Relaxed structures from a DFT study of interstitial H in amorphous InGaZnO4 (cooled at 3 K/ps)

They can include metastable forms and reference structures, such as a clean host or a free molecule. Learned potentials proposed many of the starting structures, and made any amorphous part.

A periodic cell (Ga24HIn24O96Zn24, charge +1), relaxed in r2SCAN:
169
Lattice="12.8569 0 0 0 12.8569 0 0 0 12.8569" pbc="T T T"
O 3.882 12.672 0.106
In 8.063 2.958 0.233
Ga 9.629 7.361 0.152
O 9.773 9.158 0.184
Ga 2.59 1.226 0.263
Zn 2.467 11.171 0.403
O 1.186 12.72 0.39
Zn 10.185 0.004 0.596
O 6.457 4.468 0.719
O 6.651 9.27 0.673
O 10.954 6.311 0.884
Zn 12.819 6.845 0.892
O 3.82 7.156 0.876
Ga 4.667 4.078 0.986
O 8.011 6.849 1.008
Zn 4.377 9.006 0.969
In 5.576 0.581 1.134
O 0.087 8.763 1.057
O 4.172 2.236 1.186
Zn 0.352 3.595 1.187
O 1.136 5.369 1.348
Zn 7.535 10.933 1.34
In 11.105 10.135 1.452
O 7.2 1.729 1.726
O 1.542 2.098 1.693
O 9.335 3.951 1.718
O 9.285 11.593 1.793
O 2.822 10.199 2.049
O 11.272 0.753 2.068
Ga 6.794 8.105 2.18
In 0.402 0.268 2.346
O 6.05 11.771 2.252
Zn 10.448 2.442 2.351
In 7.731 5.192 2.407
Ga 10.845 5.291 2.467
O 3.953 4.565 2.596
O 12.83 11.041 2.67
O 11.861 3.743 2.812
O 5.059 8.803 2.803
In 1.216 9.129 2.78
In 4.159 6.742 3.01
In 3.043 2.595 3.113
Ga 1.248 5.694 3.115
O 6.291 6.527 3.127
O 8.065 8.951 3.217
In 4.433 10.953 3.219
O 10.891 9.288 3.334
O 3.502 0.077 3.389
O 2.148 7.283 3.386
Zn 9.585 12.622 3.42
Ga 7.432 2.193 3.465
O 9.454 6.012 3.509
O 12.333 6.273 3.467
O 9.189 1.708 3.805
Zn 9.688 7.935 3.771
O 7.043 3.916 3.937
O 1.647 4.164 4.102
O 0.908 1.07 4.297
O 6.352 1.214 4.572
Ga 7.623 9.954 4.649
In 11.89 10.579 4.577
Zn 12.712 3.715 4.78
O 8.454 11.618 4.796
O 0.459 8.914 4.898
O 5.882 10.717 4.881
O 11.002 12.477 4.851
Zn 6.079 5.313 4.971
O 3.693 2.567 5.124
O 4.209 5.984 5.108
In 2.541 12.783 5.181
O 3.225 10.547 5.335
In 12.449 7.029 5.421
Ga 12.465 0.542 5.521
Zn 9.755 2.417 5.476
Zn 3.032 4.428 5.465
Zn 9.354 5.776 5.498
O 0.757 11.555 5.507
O 10.429 7.406 5.667
Ga 5.401 2.264 5.757
O 11.782 2.348 5.765
In 6.751 12.389 5.856
Ga 1.604 9.895 6.044
O 7.435 6.165 6.202
O 5.171 8.291 6.22
O 7.923 8.984 6.166
O 9.409 4.074 6.315
O 0.026 5.189 6.252
Ga 4.744 10.033 6.256
Zn 9.762 12.068 6.432
O 10.858 10.293 6.538
O 5.778 3.882 6.569
Ga 3.889 6.914 6.734
O 2.489 8.203 6.83
Zn 9.672 8.719 6.928
Ga 6.737 7.7 7.037
O 5.921 1.043 7.089
O 9.617 1.18 7.063
O 2.91 0.21 7.173
H 11.583 10.079 7.153
O 2.95 5.116 7.326
O 12.348 0.248 7.392
In 7.722 4.436 7.483
O 8.095 11.832 7.497
O 5.369 11.114 7.574
O 0.64 10.008 7.718
In 11.374 2.131 7.871
Zn 4.459 3.939 8.013
In 0.977 5.013 8.122
O 5.224 6.574 8.066
Zn 1.87 1.355 8.296
In 7.972 0.944 8.373
Ga 1.607 8.5 8.444
Ga 12.792 11.644 8.427
In 4.59 0.189 8.502
O 0.492 2.751 8.487
O 0.531 7.069 8.569
O 10.149 8.275 8.722
O 7.304 8.372 8.684
O 7.501 2.883 8.781
O 3.629 2.297 8.883
O 8.646 5.62 8.937
In 7.05 10.594 8.918
Ga 8.705 7.367 9.412
O 2.78 9.478 9.419
Zn 11.69 7.417 9.478
O 1.263 12.469 9.474
O 6.452 12.739 9.569
O 10.607 2.896 9.667
O 11.66 11.273 9.793
O 5.147 4.433 9.88
Ga 5.121 6.318 9.886
O 11.602 5.578 10.136
Ga 2.385 11.128 10.093
O 1.528 4.569 10.163
Zn 9.845 4.671 10.19
O 8.908 0.495 10.265
O 3.899 12.105 10.262
Zn 6.828 3.47 10.447
O 5.739 9.967 10.527
O 8.431 10.262 10.535
O 3.558 6.994 10.641
In 0.33 2.688 10.668
In 3.387 3.465 10.662
Zn 4.129 8.838 10.702
Ga 10.229 1.577 10.915
O 11.993 1.087 11.048
O 11.828 8.516 11.047
In 10.41 10.007 10.974
O 6.239 7.009 11.148
Ga 7.276 0.399 11.153
Ga 0.182 5.445 11.253
O 8.862 7.351 11.279
O 2.174 2.018 11.512
O 8.337 4.328 11.47
In 12.806 12.137 11.492
In 7.256 8.869 11.594
O 1.375 10.578 11.586
Ga 4.976 11.422 11.635
O 6.61 2.007 11.754
Zn 0.577 8.846 11.95
O 1.152 6.853 11.993
O 12.603 3.928 12.234
Zn 7.266 5.817 12.223
Ga 2.979 6.369 12.337
O 3.903 10.025 12.3
O 3.628 4.619 12.392
O 6.564 12.112 12.415
O 9.632 1.642 12.642
O 11.192 11.401 12.573

A periodic cell (Ga24HIn24O96Zn24, charge +1), relaxed in HSE06:
169
Lattice="12.8569 0 0 0 12.8569 0 0 0 12.8569" pbc="T T T"
Ga 9.631 7.362 0.146
O 3.878 12.7 0.115
In 8.06 2.956 0.227
O 9.816 9.151 0.185
Ga 2.589 1.24 0.281
Zn 2.482 11.196 0.413
O 1.183 12.74 0.405
Zn 10.199 0.015 0.611
O 6.458 4.471 0.712
O 6.679 9.267 0.657
O 10.951 6.308 0.878
Zn 12.816 6.843 0.889
O 3.819 7.161 0.87
Ga 4.675 4.086 0.976
O 8.019 6.852 0.998
Zn 4.357 9.01 0.963
In 5.568 0.578 1.149
O 0.092 8.76 1.069
O 4.176 2.249 1.215
Zn 0.345 3.598 1.194
Zn 7.539 10.936 1.341
O 1.126 5.367 1.357
In 11.114 10.141 1.459
O 7.183 1.739 1.72
O 1.552 2.104 1.717
O 9.317 3.948 1.714
O 9.293 11.599 1.796
O 2.828 10.189 2.044
O 11.289 0.773 2.066
Ga 6.796 8.115 2.168
O 6.044 11.764 2.238
In 0.398 0.266 2.353
Zn 10.441 2.449 2.372
In 7.723 5.201 2.388
Ga 10.831 5.293 2.455
O 3.945 4.6 2.571
O 12.839 11.038 2.675
O 11.846 3.757 2.818
O 5.065 8.814 2.79
In 1.224 9.136 2.776
In 4.162 6.759 2.999
In 3.037 2.675 3.098
Ga 1.244 5.711 3.114
O 6.284 6.537 3.096
O 8.048 8.958 3.224
In 4.446 10.937 3.221
O 10.885 9.31 3.335
O 2.153 7.294 3.362
Zn 9.573 12.618 3.433
O 3.529 12.851 3.441
Ga 7.436 2.21 3.453
O 9.444 6.022 3.483
O 12.33 6.272 3.465
O 9.185 1.713 3.808
Zn 9.682 7.949 3.757
O 7.03 3.931 3.905
O 1.639 4.188 4.108
O 0.903 1.019 4.303
O 6.383 1.23 4.578
In 11.901 10.574 4.577
Ga 7.61 9.952 4.662
Zn 12.701 3.738 4.797
O 8.44 11.614 4.805
O 0.456 8.892 4.894
O 5.877 10.723 4.899
O 11.003 12.462 4.851
Zn 6.074 5.31 4.967
O 3.716 2.602 5.072
O 4.211 6.006 5.103
In 2.523 12.726 5.185
In 12.424 7.024 5.401
O 3.21 10.517 5.378
Ga 12.455 0.533 5.525
Zn 9.763 2.399 5.497
Zn 3.045 4.445 5.459
Zn 9.318 5.781 5.468
O 0.749 11.517 5.524
O 10.42 7.396 5.642
Ga 5.396 2.259 5.744
O 11.794 2.342 5.784
In 6.75 12.399 5.846
Ga 1.592 9.857 6.059
O 7.417 6.164 6.209
O 5.165 8.3 6.243
O 7.922 8.972 6.162
O 9.37 4.075 6.274
O 0.026 5.216 6.267
Ga 4.742 10.039 6.275
Zn 9.756 12.051 6.433
O 10.86 10.28 6.532
O 5.777 3.87 6.563
Ga 3.891 6.918 6.738
O 2.475 8.182 6.855
Zn 9.677 8.703 6.915
Ga 6.732 7.702 7.041
O 5.899 1.026 7.068
O 9.63 1.166 7.079
H 11.585 10.076 7.142
O 2.926 0.237 7.151
O 2.951 5.106 7.321
O 12.349 0.226 7.391
In 7.723 4.43 7.471
O 8.076 11.838 7.494
O 5.365 11.101 7.6
O 0.622 9.986 7.731
In 11.395 2.093 7.888
Zn 4.466 3.931 8.017
In 0.994 5.023 8.12
O 5.212 6.58 8.073
Zn 1.889 1.356 8.301
In 7.978 0.939 8.373
Ga 12.795 11.631 8.441
In 4.592 0.173 8.489
O 0.491 2.739 8.507
Ga 1.599 8.491 8.463
O 0.554 7.048 8.629
O 7.483 2.87 8.749
O 10.144 8.213 8.692
O 7.31 8.376 8.677
O 3.634 2.295 8.898
O 8.614 5.603 8.944
In 7.055 10.598 8.922
Ga 8.695 7.353 9.408
O 2.755 9.48 9.442
Zn 11.686 7.408 9.491
O 1.269 12.457 9.471
O 10.59 2.872 9.648
O 6.452 12.746 9.561
O 11.659 11.293 9.811
O 5.141 4.434 9.882
Ga 5.122 6.314 9.887
O 1.533 4.56 10.15
Ga 2.386 11.133 10.116
Zn 9.845 4.659 10.179
O 11.592 5.578 10.168
O 8.899 0.5 10.261
O 3.906 12.102 10.255
Zn 6.843 3.473 10.425
O 5.754 9.971 10.527
O 8.446 10.24 10.525
In 0.35 2.675 10.677
In 3.388 3.468 10.66
O 3.579 7.003 10.657
Zn 4.132 8.853 10.695
Ga 10.229 1.57 10.91
O 11.998 1.09 11.048
O 11.845 8.56 11.016
In 10.417 10.024 10.995
Ga 7.264 0.418 11.143
O 6.26 7.007 11.125
Ga 0.195 5.433 11.243
O 8.868 7.364 11.274
O 2.186 2.033 11.529
O 8.338 4.321 11.471
In 12.803 12.144 11.504
In 7.258 8.863 11.579
O 1.375 10.601 11.608
Ga 4.988 11.427 11.622
O 6.619 2.025 11.741
O 1.152 6.841 11.995
Zn 0.57 8.856 11.963
O 12.631 3.917 12.225
Zn 7.279 5.819 12.216
Ga 2.981 6.369 12.336
O 3.915 10.046 12.294
O 3.634 4.62 12.384
O 6.55 12.138 12.403
O 9.62 1.635 12.628
O 11.203 11.405 12.587

A periodic cell (Ga24HIn24O96Zn24, charge +1), relaxed in r2SCAN:
169
Lattice="12.8569 0 0 0 12.8569 0 0 0 12.8569" pbc="T T T"
O 3.879 12.663 0.129
Ga 9.632 7.371 0.157
O 9.747 9.173 0.227
Ga 2.587 1.203 0.281
In 8.075 2.966 0.25
Zn 2.418 11.162 0.375
O 1.153 12.711 0.359
Zn 10.195 0.012 0.573
O 6.463 4.471 0.728
O 6.625 9.287 0.696
O 10.949 6.309 0.886
Zn 12.809 6.852 0.887
O 3.801 7.166 0.901
Ga 4.676 4.073 1.008
O 8.009 6.862 1.01
Zn 4.343 9.017 0.991
O 0.087 8.774 1.06
In 5.587 0.579 1.158
O 4.183 2.229 1.217
Zn 0.348 3.575 1.208
O 1.114 5.357 1.35
Zn 7.543 10.934 1.365
In 11.104 10.156 1.469
O 7.224 1.725 1.744
O 1.546 2.071 1.711
O 9.346 3.968 1.731
O 9.295 11.613 1.785
O 11.27 0.77 2.051
O 2.798 10.222 2.053
Ga 6.774 8.122 2.192
O 6.065 11.776 2.286
In 0.389 0.252 2.355
Zn 10.453 2.457 2.369
In 7.741 5.216 2.411
Ga 10.85 5.304 2.484
O 3.951 4.564 2.614
O 12.805 11.038 2.697
O 11.863 3.749 2.85
O 5.034 8.814 2.826
In 1.204 9.136 2.793
In 4.148 6.738 3.024
In 3.047 2.591 3.132
Ga 1.23 5.688 3.116
O 6.284 6.543 3.128
O 8.047 8.975 3.218
In 4.433 10.948 3.225
O 3.533 0.07 3.424
O 2.134 7.277 3.395
O 10.856 9.32 3.363
Zn 9.617 12.663 3.398
Ga 7.449 2.216 3.482
O 9.46 6.04 3.523
O 12.326 6.299 3.456
O 9.207 1.737 3.832
Zn 9.668 7.957 3.795
O 7.047 3.94 3.924
O 1.634 4.159 4.107
O 0.908 1.047 4.321
O 6.343 1.26 4.585
Ga 7.644 9.999 4.647
In 11.855 10.568 4.641
Zn 12.717 3.675 4.823
O 8.425 11.682 4.762
O 11.018 12.5 4.83
O 0.454 8.915 4.902
O 5.882 10.706 4.912
Zn 6.094 5.319 4.975
O 3.68 2.585 5.149
O 4.224 5.99 5.121
In 2.538 12.76 5.19
In 12.46 7.026 5.419
O 3.225 10.537 5.361
Zn 9.809 2.413 5.515
Zn 3.014 4.447 5.468
Zn 9.394 5.814 5.516
O 0.754 11.537 5.518
Ga 12.494 0.479 5.583
O 10.457 7.459 5.698
Ga 5.387 2.294 5.787
In 6.709 12.422 5.838
O 11.833 2.289 5.851
O 8.042 9.029 6.148
Ga 1.608 9.871 6.056
O 7.466 6.189 6.189
O 9.422 4.093 6.286
O 0.01 5.185 6.253
O 5.218 8.289 6.298
Ga 4.741 10.025 6.287
Zn 9.683 12.072 6.373
O 5.816 3.911 6.561
O 10.901 10.482 6.679
Ga 3.92 6.901 6.753
O 2.511 8.16 6.817
Ga 6.861 7.764 6.968
Zn 9.828 8.847 6.963
O 5.887 1.049 7.099
O 9.608 1.153 7.073
O 2.889 0.286 7.178
O 2.909 5.099 7.321
O 12.353 0.074 7.488
In 7.759 4.448 7.478
O 8.022 11.843 7.485
O 5.308 11.12 7.612
O 0.731 9.964 7.74
In 11.396 1.981 7.944
Zn 4.544 4.127 8.04
Ga 12.08 11.081 7.995
Zn 2.04 1.699 8.084
In 0.944 5.016 8.136
O 5.176 6.433 8.095
In 7.946 0.948 8.377
Ga 1.643 8.447 8.438
In 4.566 0.202 8.528
O 0.496 2.753 8.473
O 0.53 7.055 8.611
O 7.286 8.373 8.667
O 7.49 2.894 8.772
O 10.164 8.303 8.771
H 0.697 12.658 8.797
O 3.716 2.391 8.863
O 8.661 5.643 8.936
In 7.004 10.609 8.934
Ga 8.698 7.391 9.413
O 2.812 9.46 9.388
Zn 11.689 7.399 9.528
O 10.544 2.89 9.623
O 1.288 12.633 9.579
O 6.419 12.753 9.589
O 11.636 11.129 9.745
Ga 5.119 6.337 9.929
O 5.19 4.454 9.967
Ga 2.317 11.11 9.981
O 11.626 5.541 10.133
O 1.54 4.531 10.17
Zn 9.855 4.673 10.179
O 8.887 0.495 10.271
O 3.835 12.084 10.25
Zn 6.862 3.473 10.458
O 8.398 10.268 10.54
O 5.71 9.978 10.551
In 0.407 2.617 10.679
In 3.429 3.487 10.682
O 3.55 7.001 10.677
Zn 4.101 8.851 10.731
O 11.965 1.061 10.913
Ga 10.203 1.605 10.901
In 10.367 9.948 11.004
O 11.771 8.44 11.142
Ga 7.259 0.395 11.169
O 6.243 7.031 11.175
Ga 0.192 5.391 11.27
O 8.861 7.393 11.282
In 12.759 12.107 11.401
O 2.241 2.018 11.529
O 8.36 4.34 11.483
O 1.341 10.567 11.502
In 7.231 8.889 11.62
Ga 4.921 11.438 11.644
O 6.628 2.016 11.771
Zn 0.558 8.842 11.943
O 1.138 6.828 11.997
O 12.624 3.857 12.233
Zn 7.273 5.822 12.231
O 3.861 10.028 12.319
O 3.62 4.621 12.43
Ga 2.963 6.365 12.368
O 6.529 12.114 12.422
O 11.182 11.396 12.544
O 9.658 1.665 12.639

A periodic cell (Ga24HIn24O96Zn24, charge +1), relaxed in HSE06:
169
Lattice="12.8569 0 0 0 12.8569 0 0 0 12.8569" pbc="T T T"
Ga 9.631 7.374 0.148
O 3.88 12.686 0.139
In 8.073 2.963 0.244
O 9.783 9.169 0.229
Ga 2.585 1.214 0.295
Zn 2.428 11.184 0.39
O 1.154 12.729 0.378
Zn 10.213 0.021 0.583
O 6.463 4.474 0.722
O 6.65 9.285 0.679
O 10.942 6.306 0.875
Zn 12.8 6.848 0.885
O 3.795 7.167 0.904
Ga 4.682 4.078 1.001
O 8.014 6.864 0.996
Zn 4.316 9.019 0.989
O 0.086 8.768 1.076
In 5.582 0.577 1.172
O 4.188 2.238 1.246
Zn 0.346 3.578 1.208
O 1.112 5.357 1.352
Zn 7.55 10.937 1.363
In 11.109 10.161 1.479
O 7.208 1.738 1.74
O 1.556 2.077 1.733
O 9.328 3.968 1.726
O 9.306 11.618 1.786
O 11.283 0.787 2.053
O 2.803 10.21 2.054
Ga 6.774 8.133 2.177
O 6.063 11.77 2.275
In 0.385 0.25 2.36
Zn 10.447 2.467 2.385
In 7.732 5.227 2.392
Ga 10.834 5.307 2.467
O 3.946 4.595 2.594
O 12.811 11.035 2.7
O 11.849 3.766 2.849
O 5.04 8.825 2.816
In 1.21 9.14 2.789
In 4.152 6.753 3.018
In 3.042 2.664 3.118
Ga 1.23 5.703 3.108
O 6.278 6.556 3.098
O 8.032 8.988 3.215
In 4.449 10.931 3.23
O 12.325 6.302 3.441
O 2.139 7.284 3.375
O 10.845 9.348 3.372
Zn 9.616 12.667 3.405
Ga 7.452 2.235 3.473
O 9.453 6.051 3.5
O 3.568 12.846 3.486
O 9.204 1.747 3.833
Zn 9.659 7.974 3.788
O 7.039 3.958 3.895
O 1.624 4.181 4.106
O 0.908 0.993 4.325
O 6.375 1.282 4.599
Ga 7.641 10.015 4.639
In 11.869 10.567 4.642
Zn 12.702 3.702 4.834
O 8.413 11.694 4.764
O 11.022 12.487 4.83
O 0.453 8.893 4.893
O 5.882 10.709 4.935
Zn 6.092 5.315 4.975
O 3.704 2.619 5.1
O 4.23 6.013 5.119
In 2.523 12.704 5.201
In 12.439 7.021 5.39
O 3.215 10.502 5.406
Zn 9.811 2.396 5.534
Zn 3.024 4.464 5.454
Zn 9.37 5.812 5.489
O 0.749 11.498 5.538
Ga 12.486 0.472 5.584
O 10.453 7.448 5.676
Ga 5.382 2.295 5.782
In 6.706 12.436 5.827
O 11.841 2.285 5.858
O 8.068 9.031 6.116
Ga 1.599 9.83 6.069
O 7.457 6.192 6.194
O 9.389 4.091 6.257
O 12.852 5.211 6.26
O 5.224 8.292 6.347
Ga 4.743 10.025 6.31
Zn 9.677 12.06 6.376
O 5.821 3.905 6.559
O 10.905 10.486 6.683
Ga 3.923 6.901 6.761
O 2.505 8.137 6.843
Ga 6.897 7.792 6.936
Zn 9.853 8.837 6.952
O 5.859 1.033 7.081
O 9.623 1.138 7.089
O 2.894 0.313 7.164
O 2.886 5.072 7.303
O 12.366 0.066 7.485
In 7.761 4.444 7.472
O 7.998 11.851 7.479
O 5.299 11.106 7.642
O 0.704 9.922 7.74
In 11.415 1.958 7.95
Zn 4.551 4.161 8.046
Ga 12.086 11.076 8
Zn 2.067 1.743 8.064
In 0.949 5.02 8.13
O 5.114 6.381 8.12
In 7.953 0.941 8.379
In 4.563 0.192 8.519
O 0.493 2.752 8.481
Ga 1.635 8.435 8.456
O 7.294 8.375 8.643
O 7.486 2.881 8.746
O 0.554 7.03 8.668
O 10.159 8.246 8.74
H 0.723 12.645 8.791
O 3.724 2.402 8.872
O 8.636 5.628 8.942
In 7.002 10.616 8.94
Ga 8.687 7.38 9.406
O 2.783 9.459 9.413
Zn 11.684 7.387 9.536
O 10.541 2.863 9.607
O 1.279 12.601 9.591
O 6.418 12.762 9.581
O 11.619 11.142 9.745
O 5.187 4.446 9.997
Ga 5.107 6.322 9.95
Ga 2.324 11.109 10.017
O 1.541 4.52 10.159
Zn 9.854 4.657 10.168
O 11.616 5.537 10.159
O 3.843 12.083 10.248
O 8.88 0.497 10.269
Zn 6.875 3.468 10.44
O 8.407 10.245 10.526
O 5.721 9.981 10.553
In 0.422 2.606 10.682
In 3.425 3.488 10.683
O 3.565 7.01 10.714
Zn 4.103 8.864 10.731
O 11.972 1.064 10.927
Ga 10.206 1.594 10.898
In 10.368 9.962 11.018
O 6.269 7.03 11.146
O 11.78 8.478 11.113
Ga 7.25 0.411 11.161
Ga 0.201 5.379 11.258
O 8.868 7.41 11.274
In 12.752 12.104 11.397
O 2.248 2.027 11.541
O 8.361 4.332 11.483
O 1.337 10.583 11.531
In 7.231 8.884 11.606
Ga 4.93 11.445 11.64
O 6.639 2.027 11.763
O 1.131 6.815 12.002
Zn 0.546 8.847 11.961
O 12.648 3.845 12.223
Zn 7.283 5.821 12.223
O 3.871 10.048 12.317
O 3.615 4.618 12.43
Ga 2.953 6.359 12.383
O 6.519 12.137 12.413
O 9.646 1.658 12.627
O 11.192 11.397 12.55
